Calculated properties

- Al-site-doped AlSb (F-43m) with 5.4×10²⁰ Zn atoms per cm³ (3.12% of that sublattice), neutral dopants in a periodic supercell, lattice constants fixed at the undoped r2SCAN+rVV10 values, without SOC: HSE06 on r2SCAN geometries (remark: this method missed its lab check) optical effective mass of the holes 0.411 m_e, unscreened plasma energy 1.34 eV
- Zn-substituted GaAlAs2 (P-4m2, 12.5% of the Ga sublattice, dopant concentration 1.4×10²¹ cm⁻³), ordered alloy phase, periodic dopants in the neutral charge state, undoped r2SCAN lattice vectors, spin-orbit effects omitted: TASK on r2SCAN geometries (remark: the same calculation in HSE06 missed its lab check) optical effective mass of the holes 0.511 m_e, unscreened plasma energy 1.92 eV
- GaP (F-43m) with Mg on 3.12% of the Ga sites (7.7×10²⁰ cm⁻³), periodic array of neutral dopants, at the undoped r2SCAN lattice, no spin-orbit coupling: TASK on r2SCAN geometries (remark: the same calculation in HSE06 missed its lab check) optical effective mass of the holes 0.463 m_e, unscreened plasma energy 1.52 eV
- Ga-site-doped GaP (F-43m) with 7.7×10²⁰ Be atoms per cm³ (3.12% of that sublattice), neutral dopants in a periodic supercell, undoped r2SCAN lattice parameters, without SOC: TASK on r2SCAN geometries (remark: the same calculation in HSE06 missed its lab check) optical effective mass of the holes 0.442 m_e, unscreened plasma energy 1.55 eV